Q: What does r²SCAN give for PdRu$_{3}$Mn$_{8}$ in P4/mmm, no. 123 (remark: doubtful: it relaxed to a cell whose proportions differ from the given one's by over 8%)?
A: The near-Fermi-level density of states (DOS, window half-width ≈ 0.4 eV) is 1.085 states/eV per atom, the spin polarization ratio near the Fermi energy is -6.20 %, the second-order elastic constant C$_{11}$ is -75.70 GPa, the second-order elastic constant C$_{12}$ is -181.0 GPa, the second-order elastic constant C$_{13}$ is -34.00 GPa and the second-order elastic constant C$_{33}$ is 56.52 GPa.

Q: What does MACE-MPA-0 (machine-learned potential) give for Al$_{3}$Ti$_{3}$CN$_{5}$ in P3m1, no. 156?
A: The min. optical phonon freq. at Γ (imag. as negative) is 102.2 cm^-1.

Task: estimate the PBEsol result for Sn$_{2}$Nb in I4/mmm, no. 139.
Answer: formation enthalpy -0.17 eV atom⁻¹

Q: What does PBEsol give for Nb$_{2}$Hf$_{3}$C$_{3}$N$_{2}$ in I4/mmm, no. 139?
A: The V/N is 11.4 Å^3/atom.

Task: estimate the PBEsol result for ZrHfBa$_{2}$F$_{12}$ in C222, no. 21.
Answer: formation enthalpy -3.86 eV atom⁻¹

Q: What does r²SCAN give for WAs in Pnma?
A: The cell parameter a is 6.108 angstrom, the unit cell dimension b is 3.396 angstrom, the c is 6.295 angstrom, the crystallographic density D$_{x}$ is 13.16 g/cm^3, the mean nearest-neighbor separation is 2.552 angstrom and the shortest W–X distance (X in the first shell) is 2.552 angstrom.

Task: estimate the AM05 result for K$_{2}$H$_{2}$Te in C2/c, no. 15 (remark: without LO-TO splitting).
Answer: ω$_{max}$(Γ) 3912 cm^-1

Task: estimate the PBEsol result for AgCr$_{2}$S$_{4}$ in Fd$\bar{3}$m, no. 227 (spins up-up-down-down).
Answer: largest on-site spin moment 2.518 Bohr magnetons, energy relative to the ferromagnetically initialized state 102.6 meV per Cr atom and near-Fermi-level density of states (DOS, window half-width ≈ 0.4 eV) 0.579 states/eV per atom

Q: What does PBEsol+DMFT give for beta-Cr$_{2}$N (at 16 GPa)?
A: The largest local d moment surviving at long times in the paramagnet is 0.408 Bohr magnetons, the max. instantaneous d moment is 2.019 Bohr magnetons and the m*/m$_{band}$ is 1.493.

Task: estimate the HSE06+D3(BJ) result for Sn$_{3}$TiSSe$_{7}$ in P3m1, no. 156 (at 2 GPa).
Answer: theoretical band gap 0.44 eV

Q: What does LDA give for MnIr3 in I4/mmm (spins up-up-down) (remark: doubtful)?
A: The energy relative to the solution from a ferromagnetic initial guess is -27.23 meV per Mn atom.

Q: What does r²SCAN give for CoHfF6 in R-3 (remark: doubtful: the cell isn't fully relaxed)?
A: The theoretical band gap is 0.00 eV.

Q: What does MGGAC give for K$_{2}$Se$_{5}$ in C2/m, no. 12 (at 2 GPa)?
A: The directionally averaged hole effective mass (harmonic mean) is 0.470 m0.

Task: estimate the HISS result for Cd5Hg3Se6Te2 in R3m (-1.5% uniaxial strain along [1-100]).
Answer: theoretical minimum direct energy gap 0.466 eV, energy relative to the unstrained structure 1.112 meV per atom and uniaxial stress σ (positive in tension) -0.755 GPa

Task: estimate the r²SCAN result for Pt$_{2}$RhRu$_{5}$ in P3m1, no. 156.
Answer: cell parameter a 2.723 angstrom, c 17.52 angstrom, crystallographic density D$_{x}$ 14.73 g/cm^3, mean nearest-neighbor separation 2.635 angstrom, shortest Rh–X distance (X in the first shell) 2.684 angstrom and longest Rh bond length in the first coordination shell 2.723 angstrom

Task: estimate the r²SCAN result for InK$_{2}$ in P6/mmm, no. 191.
Answer: second-order elastic constant C$_{13}$ 3.55 GPa, second-order elastic constant C$_{33}$ 16.90 GPa, second-order elastic constant C$_{44}$ 3.20 GPa, Hill-averaged Poisson ratio 0.293, longitudinal sound speed in the polycrystalline material 2.541 km/s and polycrystalline transverse sound velocity 1.374 km/s